First-principles data

Calculations on HfWO₅ in I4mm (P = 12 GPa) with DFT-r2SCAN (remark: doubtful) yield a lattice constant c of 8.482 Å, a shortest distance from O to its first shell of neighbours of 1.761 Å and a change in volume of -11.05 %.

With DFT-PBEsol, we obtain for Ru₂PtNi in P4/mmm (-1.2% [100] uniaxial strain) a lattice constant c of 3.839 Å, a density of 14.50 g/cm³, a mean distance to the nearest neighbour of 2.608 Å, a shortest distance from Pt to its first shell of neighbours of 2.608 Å, a longest distance from Pt to its first shell of neighbours of 2.671 Å and a mean transverse strain of 0.413 %.

With DFT-PBEsol, we obtain for Na₈IrPtO₈ in P4/m (+3.6% [110] uniaxial strain) a lattice constant c of 4.638 Å, a density of 4.771 g/cm³, a mean distance to the nearest neighbour of 2.095 Å, a shortest distance from Pt to its first shell of neighbours of 1.965 Å, a longest distance from Pt to its first shell of neighbours of 1.967 Å and a mean transverse strain of -0.486 %.

Calculations on VZn2Al in P4/mmm (-2% biaxial strain in the (100) plane) with DFT-PBE yield a lattice constant c of 3.817 Å, a density of 6.300 g/cm³, a mean distance to the nearest neighbour of 2.669 Å, a shortest distance from V to its first shell of neighbours of 2.669 Å, a longest distance from V to its first shell of neighbours of 2.714 Å and a strain normal to the (100) plane of 1.346 %.

With DFT-PBE, we obtain for alpha-quartz SiO₂ in P3₂21 (ε_biax = +2.4% in the (101̄0) plane) a lattice constant c of 5.650 Å, a density of 2.373 g/cm³, a mean distance to the nearest neighbour of 1.638 Å, a shortest distance from Si to its first shell of neighbours of 1.636 Å and a longest distance from Si to its first shell of neighbours of 1.641 Å. Experimentally, unstrained SiO2 (α-quartz (low quartz), P3121) has a density of 2.65 g/cm³. Experimentally, unstrained SiO2 (α-quartz, P3221) has a = 4.916, c = 5.405 Å.

With DFT-PBEsol, we obtain for Y₂InGaO₆ in P6̄m2 (+2% [112̄0] uniaxial strain) a lattice constant c of 11.71 Å, a density of 5.749 g/cm³, a mean distance to the nearest neighbour of 2.055 Å, a shortest distance from In to its first shell of neighbours of 2.085 Å, a longest distance from In to its first shell of neighbours of 2.115 Å and a mean transverse strain of -0.698 %.

Calculations on Ge₅SiN₈ in R3̄m (ε_biax = +2% in the (101̄0) plane) with DFT-PBEsol yield a lattice constant c of 14.38 Å, a density of 5.993 g/cm³, a mean distance to the nearest neighbour of 1.927 Å, a shortest distance from Ge to its first shell of neighbours of 1.902 Å, a longest distance from Ge to its first shell of neighbours of 2.025 Å and a strain normal to the (10-10) plane of -0.874 %.

With DFT-PBE, we obtain for Cd₂Zn₃O₅ in R3m (ε_biax = -1.5% in the (101̄0) plane) a lattice constant c of 41.94 Å, a density of 5.960 g/cm³, a mean distance to the nearest neighbour of 2.022 Å, a shortest distance from O to its first shell of neighbours of 1.958 Å, a longest distance from O to its first shell of neighbours of 2.216 Å and a strain normal to the (10-10) plane of 1.807 %.

Calculations on Ir₂Cu₃Al₃ in C2/m with DFT-r2SCAN (remark: doubtful) yield a lattice constant c of 6.336 Å.

Calculations on W₃MoTe₈ in P6̄m2 (+2.4% [112̄0] uniaxial strain) with rev-vdW-DF2 yield a lattice constant c of 28.06 Å, a density of 8.950 g/cm³, a mean distance to the nearest neighbour of 2.730 Å, a shortest distance from W to its first shell of neighbours of 2.731 Å, a longest distance from W to its first shell of neighbours of 2.748 Å and a mean transverse strain of -0.494 %.

With DFT-PBEsol, we obtain for Pt2Ag2AlAs in P4mm (-1% biaxial strain in the (100) plane) a lattice constant c of 6.311 Å, a density of 11.67 g/cm³, a mean distance to the nearest neighbour of 2.539 Å, a shortest distance from Pt to its first shell of neighbours of 2.519 Å, a longest distance from Pt to its first shell of neighbours of 3.032 Å and a strain normal to the (100) plane of 1.599 %.

With PBE+D3(BJ), we obtain for AlGa₅N₆ in P6̄m2 (remark: doubtful) a lattice constant c of 17.62 Å.

Calculations on Hf₂ZrTiO₈ in P4̄2m (-0.75% [100] uniaxial strain) with DFT-PBEsol yield a lattice constant c of 5.047 Å, a density of 8.178 g/cm³, a mean distance to the nearest neighbour of 1.983 Å, a shortest distance from Ti to its first shell of neighbours of 1.860 Å, a longest distance from Ti to its first shell of neighbours of 1.860 Å and a mean transverse strain of 0.208 %.

Calculations on AuCdSn2 in P-6m2 (+2.4% uniaxial strain along [11-20]) with DFT-PBE yield a lattice constant c of 11.47 Å, a density of 8.748 g/cm³, a mean distance to the nearest neighbour of 2.887 Å, a shortest distance from Sn to its first shell of neighbours of 2.873 Å, a longest distance from Sn to its first shell of neighbours of 3.140 Å and a mean transverse strain of -0.977 %.

With DFT (LDA), we obtain for NbWO₄ in I4̄m2 (+1.5% [100] uniaxial strain) a lattice constant c of 8.319 Å, a density of 8.684 g/cm³, a mean distance to the nearest neighbour of 1.973 Å, a shortest distance from O to its first shell of neighbours of 1.962 Å, a longest distance from O to its first shell of neighbours of 2.121 Å and a mean transverse strain of -0.166 %.

With rVV10, we obtain for SnGeSb₄Te₈ in R3̄m (-0.8% [112̄0] uniaxial strain) a lattice constant c of 83.71 Å, a density of 6.067 g/cm³, a mean distance to the nearest neighbour of 3.082 Å, a shortest distance from Te to its first shell of neighbours of 3.049 Å and a longest distance from Te to its first shell of neighbours of 3.251 Å.

With DFT-r2SCAN, we obtain for Rb₂O₆IBr in R3m (ε_biax = +1.5% in the (101̄0) plane) a lattice constant c of 16.29 Å, a density of 4.169 g/cm³, a mean distance to the nearest neighbour of 2.002 Å, a shortest distance from I to its first shell of neighbours of 1.808 Å and a longest distance from I to its first shell of neighbours of 1.809 Å.

With DFT-PBE, we obtain for SiC in P3m1 (ε_biax = -1.5% in the (101̄0) plane) a lattice constant c of 12.49 Å, a density of 3.236 g/cm³, a mean distance to the nearest neighbour of 1.880 Å, a shortest distance from Si to its first shell of neighbours of 1.878 Å, a longest distance from Si to its first shell of neighbours of 1.894 Å and a strain normal to the (10-10) plane of 0.522 %. When unstrained SiC (phase not stated) is measured, the density is 3.18 g/cm³ (ceramic, sintered).

With rev-vdW-DF2, we obtain for SnGe₃SSe₃ in Pm (+3.6% [010] uniaxial strain) (remark: doubtful) a lattice constant c of 11.07 Å.